## amorphous In-Ga-O with In:Ga = 1:2, O atom (bonded to 3 Ga; 2.74 Å from the defect) at an O vacancy holding one H (charge -1; as H on metal; the missing O was bonded to 1 In and 2 Ga; nearest metals Ga at 1.8 Å, In at 2.1 Å, Ga at 2.4 Å, In at 3.0 Å and Ga at 3.6 Å)
r2SCAN results
remark: such values missed their lab check; a learned potential made the glass; it may ionize in a larger cell; metals trap two of the electrons, and in HSE06 such forms are almost never as stable as charge +1
electric quadrupole coupling constant C_Q of the O-17 nucleus: 4.68 MHz
quadrupolar asymmetry parameter η_Q: 0.42

## amorphous oxide with a metal composition of In:Ga:Zn = 2:3:1, O atom (bonded to 2 In and 1 Zn; 3.74 Å from the defect) at an O vacancy with one H 2.9 Å away (charge -1; as H on metal; the missing O was bonded to 1 In and 2 Ga; the metals nearest to the vacant site are Ga at 1.4 Å, Ga at 1.6 Å, In at 2.2 Å, Ga at 2.8 Å and Ga at 3.5 Å)
HSE06 on r2SCAN geometries results
remark: such values missed their lab check; a learned potential made the glass; metals trap two of the electrons, and in HSE06 such forms are almost never as stable as charge +1
electric quadrupole coupling constant C_Q of the O-17 nucleus: 3.59 MHz